Computed values

CsCuFeF6 in P21 was studied in a test of r²SCAN+rVV10's magnetic order (no splitting calculated), where its average altermagnetic splitting ⟨ΔE⟩ from HSE06 equals 0.000 eV.

Within a study of an altermagnet's splitting in HSE06 (with r²SCAN+U's k-mesh correction), Mn2OF2 in Pna21 is found to have an average altermagnetic splitting ⟨ΔE⟩ from HSE06 of 0.015 eV.

Within a test of r²SCAN+U's magnetic order (no splitting calculated), BaPr2NiO5 in Immm is found to have an average altermagnetic splitting ⟨ΔE⟩ from HSE06 of 0.000 eV.

Within a test of r²SCAN+rVV10's magnetic order (no splitting calculated), K2OsCOBr5 in Pnma is found to have an average altermagnetic splitting ⟨ΔE⟩ from HSE06 of 0.000 eV.

Within a test of r²SCAN+U's magnetic order (no splitting calculated), Li4FeCl6F in F-43m is found to have an average altermagnetic splitting ⟨ΔE⟩ from HSE06 of 0.000 eV.

LiFeF4 in Pbcn was studied in a test of r²SCAN+U's magnetic order (no splitting calculated), where its average altermagnetic splitting ⟨ΔE⟩ from HSE06 equals 0.000 eV.

Within a test of r²SCAN+U's magnetic order (no splitting calculated), Li3MnFe2F12 in Imm2 is found to have an average altermagnetic splitting ⟨ΔE⟩ from HSE06 of 0.000 eV.

BaSr2RuO6 in P21 was studied in a test of r²SCAN's magnetic order (no splitting calculated), where its average altermagnetic splitting ⟨ΔE⟩ from HSE06 equals 0.000 eV.

Within a test of r²SCAN+U's magnetic order (no splitting calculated), Fe2GeO5 in C2/c is found to have an average altermagnetic splitting ⟨ΔE⟩ from HSE06 of 0.000 eV.

calcite-type manganous carbonate was studied in a study of an altermagnet's splitting in HSE06 (with r²SCAN+U's k-mesh correction) (remark: from a coarse k-mesh), where its average altermagnetic splitting ⟨ΔE⟩ from HSE06 equals 0.017 eV.

Within a test of r²SCAN's magnetic order (no splitting calculated), Sm2Ru2O7 pyrochlore is found to have an average altermagnetic splitting ⟨ΔE⟩ from HSE06 of 0.000 eV.

GaRuO4 in P21/c was studied in a test of r²SCAN's magnetic order (no splitting calculated), where its average altermagnetic splitting ⟨ΔE⟩ from HSE06 equals 0.000 eV.

CoCrO(PO4) in C2/c was studied in a study of an altermagnet's splitting in HSE06 (with r²SCAN+U's k-mesh correction), where its average altermagnetic splitting ⟨ΔE⟩ from HSE06 equals 0.092 eV.

Mn2O(AsO4) in C2/c was studied in a study of an altermagnet's splitting in HSE06 (with r²SCAN's k-mesh correction), where its average altermagnetic splitting ⟨ΔE⟩ from HSE06 equals 0.070 eV.

Within a study of an altermagnet's splitting in HSE06 (with r²SCAN's k-mesh correction), technetium(IV) fluoride in I-42m (remark: from a coarse k-mesh) is found to have an average altermagnetic splitting ⟨ΔE⟩ from HSE06 of 0.015 eV.

Within a study of an altermagnet's splitting in HSE06 (with r²SCAN's k-mesh correction), KMoF4 in P21 is found to have an average altermagnetic splitting ⟨ΔE⟩ from HSE06 of 0.010 eV.

TiCl2F in I41md was studied in a test of r²SCAN+U+rVV10's magnetic order (no splitting calculated), where its average altermagnetic splitting ⟨ΔE⟩ from HSE06 equals 0.000 eV.

manganese(II) orthogermanate in I-42d was studied in a study of an altermagnet's splitting in HSE06 (with PBEsol's k-mesh correction) (remark: from a coarse k-mesh), where its average altermagnetic splitting ⟨ΔE⟩ from HSE06 equals 0.032 eV.

Li3OsO4 in P21/c was studied in a test of r²SCAN's magnetic order (no splitting calculated), where its average altermagnetic splitting ⟨ΔE⟩ from HSE06 equals 0.000 eV.

Within a test of r²SCAN+U's magnetic order (no splitting calculated), rhombohedral perovskite lanthanum cobaltate is found to have an average altermagnetic splitting ⟨ΔE⟩ from HSE06 of 0.000 eV.

Within a test of r²SCAN's magnetic order (no splitting calculated), Cs2AgHgF6 in P42/mnm is found to have an average altermagnetic splitting ⟨ΔE⟩ from HSE06 of 0.000 eV.

LiMnGaF6 in P42nm was studied in a test of r²SCAN+U's magnetic order (no splitting calculated), where its average altermagnetic splitting ⟨ΔE⟩ from HSE06 equals 0.000 eV.

Within a study of an altermagnet's splitting in HSE06 (with r²SCAN's k-mesh correction), copper iron diselenide in Fmm2 is found to have an average altermagnetic splitting ⟨ΔE⟩ from HSE06 of 0.069 eV.

Within a test of r²SCAN's magnetic order (no splitting calculated), Sr2FeInO5 in Ima2 is found to have an average altermagnetic splitting ⟨ΔE⟩ from HSE06 of 0.000 eV.